First-principles data

orthorhombic Sc3HfCo4 [Pmmm, orthorhombic] by PBEsol => density of states N(E) averaged over approximately EF ± 0.4 eV 0.570 states/eV per atom, spin polarization P close to the Fermi level 16.83 %, maximum atom-resolved spin moment 0.500 Bohr magnetons
trigonal Ac2NOCl [P3m1, trigonal], neutral Ac monovacancy (V(Ac)) (next to 1 N and 3 O), 30-atom cell, from the pure elements by PBEsol (remark: doubtful) => defect formation enthalpy ΔHf 7.8 eV
Ba6Ag5Ga [C2/m], neutral Ag vacancy (site 3 of 3), 24-atom cell, from the pure elements by PBEsol => defect formation enthalpy ΔHf 0.4 eV
orthorhombic WMo3Cu2Al10 [Cmmm, orthorhombic], Ta replacing Mo (Ta(Mo)) (next to 12 Al), 1 in 6 by r2SCAN => density of states N(E) averaged over approximately EF ± 0.4 eV 0.189 states/eV per atom
Mg2Zn3SSe4 [P1] by PBEsol => average volume per atom 23 A^3/atom
rhombohedral GeSb2Te4 (GST124) [R3m, rhombohedral] by HSE06 => theoretical lowest direct bandgap 0.465 eV
H3GaNF3 [C2], As substituting for N, 1 in 6 by LDA => theoretical widest gap in the density of states around EF 3.917 eV, theoretical ε(lowest unoccupied) − ε(highest occupied) 3.917 eV
tetragonal GeSi3 [I-42d, tetragonal] by PBEsol => theoretical lowest direct bandgap 0.519 eV
rhombohedral V2ZnN [R-3m, rhombohedral], (11-20) face, 4.3 Å film by optB88-vdW (remark: doubtful: it includes the strain energy of another functional's geometry) => surface energy γ 2.6 J/m²
triclinic SrAu2SiTe3Se [P1, triclinic] by r2SCAN => enthalpy of formation -0.6 eV atom⁻¹
Rb2NiBr5 [I4mm], (100) surface, 18.6 Å film by HSE06 => maximum atom-resolved spin moment 1.170 Bohr magnetons
WC-type ruthenium monoboride, N replacing B (N(B)), 25% N by PBEsol => density of states N(E) averaged over approximately EF ± 0.4 eV 0.420 states/eV per atom
orthorhombic Sr2NiSi3 [Pmm2, orthorhombic], neutral Si-on-Ni antisite defect (Si(Ni)), 24-atom cell by SCAN => density of states N(E) averaged over approximately EF ± 0.4 eV 0.398 states/eV per atom
orthorhombic CuSbS [Pnma, orthorhombic] by HSE06 => theoretical widest gap in the density of states around EF 0.710 eV, theoretical ε(lowest unoccupied) − ε(highest occupied) 0.710 eV
5H-CaAlSi [P-6m2, hexagonal] by BLYP => density of states N(E) averaged over approximately EF ± 0.4 eV 0.361 states/eV per atom
hexagonal GdCuCd [P-62m, hexagonal], (10-10) face, 19.2 Å film by HSE06 => net spin moment 2.6 μB/atom